Computed values

r²SCAN run on Cu2Zn5Ga12 (space group C2/m) finished: nearest neighbours (Ga–Ga) = 2.50 Å, nearest neighbours (Zn–Ga) = 2.50 Å, nearest neighbours (Cu–Ga) = 2.54 Å
r2SCAN+U run on Cs2LiCeF6 (space group Fm-3m) finished: nearest neighbours (Li–F) = 2.16 Å, nearest neighbours (Ce–F) = 2.30 Å, nearest neighbours (Cs–F) = 3.16 Å
r²SCAN run on tetragonal TaCuAl₂ (space group P4/mmm) finished: nearest neighbours (Cu–Al) = 2.73 Å, nearest neighbours (Ta–Al) = 2.73 Å
r²SCAN run on cubic K₂LaIO₆ (space group Fm3̄m) finished: nearest neighbours (I–O) = 1.88 Å, nearest neighbours (La–O) = 2.36 Å, nearest neighbours (K–O) = 3.01 Å
r²SCAN run on orthorhombic Ba₄Pd₃Ga (space group Pmm2) finished: nearest neighbours (Pd–Ga) = 2.59 Å, nearest neighbours (Pd–Pd) = 2.89 Å, nearest neighbours (Ba–Pd) = 3.22 Å, nearest neighbours (Ba–Ga) = 3.32 Å
r²SCAN run on orthorhombic CoCu₁₄In (space group Amm2) finished: nearest neighbours (Cu–Cu) = 2.50 Å, nearest neighbours (Co–Cu) = 2.54 Å, nearest neighbours (Cu–In) = 2.57 Å
r²SCAN run on Ba3PuZr2O9 (space group P-3m1) finished: nearest neighbours (Zr–O) = 2.09 Å, nearest neighbours (Pu–O) = 2.21 Å, nearest neighbours (Ba–O) = 2.98 Å
r2SCAN+U run on K3NpO2F5 (space group I41/a) finished: nearest neighbours (Np–O) = 1.79 Å, nearest neighbours (Np–F) = 2.24 Å, nearest neighbours (K–F) = 2.53 Å
r²SCAN run on hexagonal Ca₃NiAl₃Si₂ (space group P6̄2m) finished: nearest neighbours (Ni–Al) = 2.68 Å, nearest neighbours (Al–Si) = 2.70 Å, nearest neighbours (Ca–Ni) = 2.85 Å
r2SCAN+rVV10 run on triclinic KCu₂VCl₈ (space group P1̄) finished: nearest neighbours (Cu–Cl) = 2.23 Å, nearest neighbours (V–Cl) = 2.24 Å, nearest neighbours (K–Cl) = 3.12 Å
r²SCAN run on orthorhombic Gd₂Ni₂In (space group Cmmm) finished: nearest neighbours (Ni–Ni) = 2.42 Å, nearest neighbours (Gd–Ni) = 2.84 Å, nearest neighbours (Ni–In) = 2.84 Å
r²SCAN run on cubic Sr₂YBiO₆ (space group Pn3̄) finished: nearest neighbours (Bi–O) = 2.09 Å, nearest neighbours (Y–O) = 2.22 Å, nearest neighbours (Sr–O) = 2.53 Å
r²SCAN run on Pd3Pt2Al (space group Cmmm) finished: nearest neighbours (Pd–Pd) = 2.70 Å, nearest neighbours (Pd–Al) = 2.71 Å, nearest neighbours (Pt–Al) = 2.71 Å
r²SCAN run on Sr8RhGa2 (space group C2/m) finished: nearest neighbours (Sr–Rh) = 3.12 Å, nearest neighbours (Sr–Ga) = 3.23 Å
r²SCAN run on cubic ScMgIrZn (space group F4̄3m) finished: nearest neighbours (Mg–Ir) = 2.77 Å, nearest neighbours (Sc–Ir) = 2.77 Å, nearest neighbours (Sc–Zn) = 2.77 Å
r2SCAN+rVV10 run on monoclinic InCrTe₃ (space group P2₁/m) finished: nearest neighbours (Cr–Te) = 2.75 Å, nearest neighbours (In–Te) = 2.79 Å
r2SCAN+U+rVV10 run on monoclinic KPbFe₂Br₈ (space group C2/m) finished: nearest neighbours (Fe–Br) = 2.36 Å, nearest neighbours (Pb–Br) = 2.99 Å, nearest neighbours (K–Br) = 3.30 Å
r²SCAN run on monoclinic Sr₈GaSn₂ (space group C2/m) finished: nearest neighbours (Sr–Ga) = 3.36 Å, nearest neighbours (Sr–Sn) = 3.36 Å
r²SCAN run on monoclinic BaMg₃Si₂ (space group C2/m) finished: nearest neighbours (Mg–Si) = 2.67 Å, nearest neighbours (Ba–Si) = 3.42 Å
r2SCAN+rVV10 run on Li3AgBr4 (space group Pmn21) finished: nearest neighbours (Li–Br) = 2.50 Å, nearest neighbours (Ag–Br) = 2.69 Å
r²SCAN run on tetragonal Cs₂KMg₂H₇ (space group I4/mmm) finished: nearest neighbours (Mg–H) = 1.94 Å, nearest neighbours (K–H) = 2.85 Å, nearest neighbours (Cs–H) = 2.96 Å
r²SCAN run on monoclinic TmAc₂ScS₆ (space group P2₁/c) finished: nearest neighbours (Sc–S) = 2.55 Å, nearest neighbours (Tm–S) = 2.64 Å, nearest neighbours (Ac–S) = 2.98 Å
r²SCAN run on trigonal Eu₂ZnVO₂Se₂ (space group P3m1) finished: nearest neighbours (Zn–O) = 1.89 Å, nearest neighbours (V–O) = 1.91 Å, nearest neighbours (Eu–O) = 2.37 Å, nearest neighbours (Zn–Se) = 2.48 Å, nearest neighbours (V–Se) = 2.57 Å
r2SCAN+U run on trigonal AcAlPuO₆ (space group P312) finished: nearest neighbours (Al–O) = 1.93 Å, nearest neighbours (Pu–O) = 2.06 Å, nearest neighbours (Ac–O) = 2.54 Å
r2SCAN+rVV10 run on La3SbN (space group P4/mbm) finished: nearest neighbours (La–N) = 2.53 Å, nearest neighbours (La–Sb) = 3.45 Å
r²SCAN run on tetragonal ScTi₃Cu₂ (space group P4mm) finished: nearest neighbours (Ti–Cu) = 2.64 Å, nearest neighbours (Sc–Cu) = 2.85 Å
r²SCAN run on orthorhombic LaMg₅Ge₂ (space group Immm) finished: nearest neighbours (Mg–Ge) = 2.75 Å, nearest neighbours (La–Ge) = 3.20 Å
r²SCAN run on cubic Na₃(SeO₄)F (space group P4̄3m) finished: nearest neighbours (Se–O) = 1.65 Å, nearest neighbours (Na–O) = 2.39 Å, nearest neighbours (Na–F) = 2.50 Å
r2SCAN+U run on trigonal RbMnPuBr₆ (space group P3̄1c) finished: nearest neighbours (Mn–Br) = 2.72 Å, nearest neighbours (Pu–Br) = 2.89 Å, nearest neighbours (Rb–Br) = 3.45 Å
r²SCAN run on LuZn3GaO6 (space group R3m) finished: nearest neighbours (Ga–O) = 1.92 Å, nearest neighbours (Zn–O) = 1.95 Å, nearest neighbours (Lu–O) = 2.21 Å
r²SCAN run on orthorhombic La₂FeN₃ (space group Immm) finished: nearest neighbours (Fe–N) = 1.91 Å, nearest neighbours (La–N) = 2.51 Å
r²SCAN run on tetragonal VAu₃ (space group P4/mmm) finished: nearest neighbours (V–Au) = 2.77 Å, nearest neighbours (Au–Au) = 2.90 Å